r²SCAN+D3(BJ)+SOC run on LiInTe2 in P4/mmm, No. 123, neutral tellurium vacancy (next to 2 In and 4 Li), simulation box of 32 atoms (remark: doubtful) finished: density of states within about 0.4 eV of the Fermi level = 0.299 states/eV per atom
DFT (r2SCAN) run on Zr2GeSi3O12 in P2 finished: mean electron effective mass = 1.05 electron masses
DFT (LDA) run on SnCu, (10-10) film, about 11 Å thick, with Pd for the outermost Sn finished: computed band gap = 0.00 eV
DFT-PBEsol run on CuCrSnS4 in Imma, No. 74, substitutional hafnium on the tin site, 1 in every 4 substituted finished: net spin moment of the cell = 0.000 μB, largest spin moment on one atom = 2.479 μB
DFT-PBEsol run on orthorhombic CaTiO3 finished: computed band gap = 2.43 eV [measured: band gap 3.4 eV]
HSE06@PBE run on NaH in Fm-3m, (001) surface, 21.6 Å film finished: ionization potential = 4.92 eV
PET-OMat-S (machine-learned potential) run on Ni3Cu3Sn2 in P-6m2, No. 187 finished: formation energy = -0.09 eV per atom
r²SCAN+D3(BJ) run on ZrSSe in P3m1, sheet, 3 layers finished: hole mass (harmonic mean over directions) = 0.243 m_e